Computed values

Q: What does PBEsol on r²SCAN geometries give for one impact of a neutral 8 eV He atom on clean (100) surface of tungsten (incident along the normal, on a line that passes 1.18 Å from W at the top and 1.79 Å from W at the top, slab at 0 K, at the moment of the greatest force on the projectile) (remark: not checked against measurements; one trajectory, not a mean)?
A: The potential energy (relative to the slab at rest and the projectile far away) is 4.51 eV.